Computed values

manganese vanadium oxide (MnVO$_{3}$) (space group Cc); r²SCAN+rVV10; ρ$_{calc}$ 5.06 g/cm^3; decomposition energy (negative if stable) 41 meV atom⁻¹; crystal binding energy relative to isolated atoms 5.80 eV per atom; N(E$_{F}$) 0.16 per eV per atom
Zr$_{2}$BrCl$_{3}$ (space group R3m); HSEsol; calculated minimum vertical gap between the valence and conduction bands 1.40 eV; ρ$_{calc}$ 4.39 g/cm^3; decomposition energy (negative if stable) 1 meV atom⁻¹
Hf$_{6}$Zr$_{2}$B$_{3}$Te$_{6}$ (space group R-3m); r²SCAN+rVV10; cell volume per atom 20.9 Å^3/atom
intermetallic NaMg$_{2}$Pt (space group Fm-3m); r2SCAN; ρ$_{calc}$ 6.14 g/cm^3; crystal binding energy relative to isolated atoms 2.97 eV per atom; N(E$_{F}$) 0.38 per eV per atom
OsS2 (space group Pnnm); PBE; shear modulus G 119.9 GPa; elastic modulus 290 GPa
GeI$_{2}$ (germanium(II) iodide) (space group P6$_{3}$mc); r²SCAN+rVV10; total magnetic moment per atom 0.00 μB per atom
barium copper osmium oxide (Ba$_{2}$CuOsO$_{6}$) (space group I4/mmm); r²SCANh; total magnetic moment per atom 0.00 μB per atom
holmium copper silver silicide (Ho$_{2}$Cu$_{3}$AgSi$_{4}$) (space group P-4m2); r2SCAN (remark: 4f moments left out); total magnetic moment per atom 0.00 μB per atom
LuRh2In (space group Fm-3m); r2SCAN; ΔH$_{f}$ -0.88 eV per atom
VO (space group Pbcm); r²SCAN+U; calculated minimum vertical gap between the valence and conduction bands 2.54 eV
gold aluminum sulfide (AuAlS$_{2}$) (space group I-42d); r2SCAN; ΔH$_{f}$ -0.71 eV per atom
NaInSnS4 (space group P2/m); PBE; ΔH$_{f}$ -0.69 eV per atom
calcium titanium oxide (CaTi$_{2}$O$_{4}$) (space group Cmcm); r²SCAN+U; ΔH$_{f}$ -3.28 eV per atom
paraelectric antimony sulphoiodide; r²SCAN+D4; ρ$_{calc}$ 5.08 g/cm^3; decomposition energy (negative if stable) -33 meV atom⁻¹; vs experimental value: density 5.33 g/cm³ (308 K, X-ray)
intermetallic LuMnNi$_{4}$ (space group F-43m); r2SCAN; cell volume per atom 13.3 Å^3/atom
LiLa4AlSi4 (space group P4/m); r²SCAN+rVV10; total magnetic moment per atom 0.10 μB per atom
Ba$_{2}$TiPoO$_{6}$ (space group R3); HSE06; ΔH$_{f}$ -2.46 eV per atom
IrO$_{2}$F$_{2}$ (space group P2$_{1}$/c); r2SCAN; cell volume per atom 12.1 Å^3/atom
lithium nickel niobium oxide (Li$_{4}$Ni$_{3}$NbO$_{8}$) (space group R-3m); r2SCAN; ρ$_{calc}$ 4.91 g/cm^3; decomposition energy (negative if stable) 52 meV atom⁻¹; crystal binding energy relative to isolated atoms 5.03 eV per atom; N(E$_{F}$) 0.23 per eV per atom
intermetallic KCaBi (space group F-43m); HSE06; calculated bandgap energy 1.38 eV
niobium ruthenium silicide (Nb$_{2}$Ru$_{3}$Si$_{2}$) (space group R3m); r2SCAN; cell volume per atom 15.3 Å^3/atom
Sr10Mn7Re8O44 (space group R-3); r²SCAN+U; cell volume per atom 13.5 Å^3/atom
Rb3PbCr2O4 (space group P1); r²SCAN+rVV10; compression modulus 28 GPa
lithium niobium cobalt arsenide (Li$_{2}$NbCoAs$_{2}$) (space group P-4m2); r2SCAN; largest local moment 1.61 Bohr magnetons; magnetization 0.00 T; magnitude of the spin polarization at the Fermi level 0.0 %; magnetic energy difference ΔE = E$_{other}$ − E$_{FM}$ (lowest-energy other order) -89 meV per magnetic atom
Sr3EuO4 (space group Pm-3m); r2SCAN; largest local moment 6.69 Bohr magnetons; magnetization 0.60 T; magnitude of the spin polarization at the Fermi level 98 %; magnetic energy difference ΔE = E$_{other}$ − E$_{FM}$ (lowest-energy other order) 9 meV per magnetic atom
thallium manganese rhodium selenide (TlMnRhSe$_{3}$) (space group R3m); r2SCAN; largest local moment 4.14 Bohr magnetons; magnetization 0.00 T; magnetic energy difference ΔE = E$_{other}$ − E$_{FM}$ (lowest-energy other order) -131 meV per magnetic atom
RbTaO$_{3}$ (rubidium tantalate) (space group P4mm); r2SCAN; calculated bandgap energy 2.87 eV
platinum scandium technetium oxide (PtSc$_{2}$TcO$_{6}$) (space group Cmmm); r2SCAN; total magnetic moment per atom 0.00 μB per atom
ScSeI (space group Pmmn); HSE06; calculated bandgap energy 2.27 eV
manganese vanadium oxide (MnVO$_{4}$) (space group I4$_{1}$md), transition: Curie; r²SCAN+U fit to orders; Curie temperature T$_{C}$ in the mean-field approximation (energy-mapping method) 330 K; Curie–Weiss temperature Θ$_{CW}$ from exchange parameters fitted to magnetic orderings 164 K; spin-wave bandwidth from exchange constants fitted to magnetic orderings 235 meV; spin-wave stiffness D from energy mapping 108 meV Å²
Li7N2Br (space group P-6m2); r²SCAN+rVV10; ρ$_{calc}$ 2.09 g/cm^3; crystal binding energy relative to isolated atoms 2.96 eV per atom
intermetallic Li$_{3}$CaLa$_{2}$Tl$_{3}$ (space group Amm2); r2SCAN; ρ$_{calc}$ 6.45 g/cm^3; decomposition energy (negative if stable) 19 meV atom⁻¹; crystal binding energy relative to isolated atoms 2.71 eV per atom; N(E$_{F}$) 0.95 per eV per atom